Computed values

crystal; symmetry; method; result
Sr2Be2O3Te; R32; HSE06; "computed minimum direct band gap 3.76 eV; computed E_gap with SO coupling 3.51 eV; mass per unit volume 4.07 g/cm³; energy relative to competing phases 4 meV/atom"
LiAlC; F-43m; r²SCAN; magnetic moment 0.00 μB per atom